Computed values

[RPBE] CoSi2 (cobalt disilicide) [#225], Fe_i center (remark: not checked against measurements): formation energy relative to that of Fe's most stable site (extreme Co-rich limit, where a native defect costs no energy) = 0.00 eV, formation energy relative to that of Fe's most stable site (extreme Si-rich limit, where a native defect costs no energy) = 0.32 eV, formation energy relative to that of Fe's most stable site (chemical potentials midway between their two extremes) = 0.00 eV